Compound & System & Method & Remark & Total electron-impact ionization cross section at 8 eV [Å²] & Total electron-impact ionization cross section at 10 eV [Å²] & Total electron-impact ionization cross section at 12 eV [Å²] & Total electron-impact ionization cross section at 15 eV [Å²] & Total electron-impact ionization cross section at 20 eV [Å²] & Total electron-impact ionization cross section at 30 eV [Å²] \\
\hline
gaseous AlMe(OH) & name: hydroxo(methyl)aluminium & binary-encounter-Bethe (BEB) theory on Hartree-Fock orbitals with an ωB97M-V threshold & not checked against measurements & 0.139 & 0.547 & 0.914 & 1.70 & 3.52 & 5.92 \\